Calculated properties

Ti6MoAl5 (Cmmm); r2SCAN+rVV10+SOC; density of states within about 0.4 eV of the Fermi level 0.809 states/eV per atom
Ti8AgPdZn2 (I4/mmm), uniaxial [001] strain of -0.5%; hybrid DFT (HSE06); density of states within about 0.4 eV of the Fermi level 0.429 states/eV per atom
VMo3S7Te (P3m1); r2SCAN+D3(BJ); density of states within about 0.4 eV of the Fermi level 0.162 states/eV per atom; spin polarisation near the Fermi level -33.92 %; largest spin moment on one atom 0.956 μB
CoNi4Si10 (C2/m), uniaxial [001] strain of -3%; r2SCAN+rVV10; density of states within about 0.4 eV of the Fermi level 0.199 states/eV per atom
TaRh (Pmma); DFT (LDA); density of states within about 0.4 eV of the Fermi level 0.827 states/eV per atom
Ru3CuPtNi7 (Pmmm); DFT (LDA); density of states within about 0.4 eV of the Fermi level 1.683 states/eV per atom
Hf3CuCo2 (P-3m1); DFT (r2SCAN); density of states within about 0.4 eV of the Fermi level 0.538 states/eV per atom; spin polarisation near the Fermi level 34.80 %; largest spin moment on one atom 1.374 μB
ordered SrZn2Sn0.25Ge0.25Si1.5 (I-42m); DFT-PBEsol; density of states within about 0.4 eV of the Fermi level 0.184 states/eV per atom